First-principles data

SnZnAsSb (space group No. 9)
functional: PET-OMAD-S (machine-learned potential)
bulk modulus: 50 GPa

intermetallic Y$_2$Ni$_3$Cu (space group No. 194)
functional: PET-OMat-S (machine-learned potential)
bulk modulus: 109 GPa

intermetallic CaTi$_2$In$_2$Ga$_2$ (space group No. 44)
functional: PET-OMat-S (machine-learned potential)
bulk modulus: 68 GPa

intermetallic ScZrRuIr (space group No. 216)
functional: PBEsol
bulk modulus: 191 GPa

intermetallic Fe$_2$IrRh$_6$ (space group No. 12)
functional: PBEsol
bulk modulus: 269 GPa

YbAgGe (space group P-62m)
functional: PBEsol
bulk modulus: 80 GPa

LaRhGe (lanthanum rhodium germanide) (space group No. 12)
functional: PBEsol
bulk modulus: 82 GPa

In$_5$Ga$_2$N$_7$ (indium gallium nitride) (space group No. 119)
functional: PBEsol
bulk modulus: 148 GPa